First-principles data

At the DFT-r2SCAN level, LaPd2Al (space group P63/mmc) shows an electrons per atom (filled shells, La 5d) of 2.0, a band centre from the Fermi level (filled shells, La 5d) of -2.51 eV, an electrons per atom (filled shells, La 4f) of 0.2, a band centre from the Fermi level (filled shells, La 4f) of -2.35 eV, an electrons per atom (filled shells, Pd 4d) of 9.3 and a band centre from the Fermi level (filled shells, Pd 4d) of -3.51 eV.
At the DFT-r2SCAN level, KMnHfS3 (space group #63) shows an electrons per atom (filled shells, K 3p) of 6.0, a band centre from the Fermi level (filled shells, K 3p) of -15.28 eV, an electrons per atom (filled shells, Mn 3d) of 5.5, a band centre from the Fermi level (filled shells, Mn 3d) of -3.36 eV, an electrons per atom (filled shells, Hf 5d) of 2.9 and an electrons per atom (filled shells, S 3p) of 4.8.